Q: What does HSE06 give for Li2MgGeO4 [Pmn21]?
A: The formation energy is -2.25 eV per atom.

Task: estimate the r2SCAN result for the (101̄2) surface plane of Sc₃P₂Se [P3̄m1] (remark: on (10−12), N next to Sc, H to P and Sc).
Answer: barrier to splitting adsorbed NH3 in r2SCAN 1.40 eV, barrier to splitting gaseous NH3 in r2SCAN 0.34 eV, energy of NH3's fragments side by side in r2SCAN 0.23 eV and transition-state energy for splitting NH3 in r2SCAN 0.338 eV

Q: What does r2SCAN give for pyrochlore Pb₂Ir₂O₇?
A: The magnetic moment is 0.00 μB per atom.

Task: estimate the r2SCAN+rVV10 result for Cu₂PdTe₆ [P2₁/c].
Answer: volume 24.1 Å³ per atom

Q: What does r2SCAN+rVV10 give for K2NiF4-type K₂MgF₄?
A: The formation energy is -3.44 eV per atom.

Task: estimate the HSE06 result for Bi₃RuTa₁₂O₃₆ [P1].
Answer: calculated band gap 2.67 eV

Q: What does r2SCAN+U give for beta-Mn₂V₂O₇?
A: The bulk modulus is 100 GPa.

Q: What does r2SCAN give for EuRhIn [Pnma]?
A: The formation energy is -0.65 eV per atom.

Task: estimate the r2SCAN result for YAl₂Ge₂ [P3̄m1].
Answer: mean energy of a set of vacancies 0.38 eV

Q: What does r2SCAN+rVV10 give for Mg₂Ga₂Te₂S₃ [P3̄m1]?
A: The shear modulus is 23 GPa and the Young's modulus is 57 GPa.

Q: What does r2SCAN give for Zr₁₆Ti₁₆NiGa₈C₂₄ [P6̄m2] (no spin)?
A: The calculated band gap is 0.00 eV.

Task: estimate the r2SCAN result for URhGa [P6̄2m].
Answer: calculated band gap 0.00 eV
Experimentally, it has a band gap of 0 eV (ZrNiAl type, a metal, no gap).

Q: What does r2SCAN give for CaAu3Ga3 [P21/m]?
A: The shear modulus is 22 GPa and the Young's modulus is 60 GPa.

Q: What does r2SCAN+rVV10 give for the neutral Te vacancy (V_Te) in AgZnInTe₃ [Cm] (Te-rich)?
A: The formation energy is 1.77 eV.

Q: What does r2SCAN give for the (11-1) surface of Ca3TeO6 [P21/c]?
A: The surface energy is 1.33 J/m².

Task: estimate the r2SCAN+U result for BaCo2(AsO4)2 [R-3].
Answer: density 5.19 g/cm³ and energy above competing phases -28 meV/atom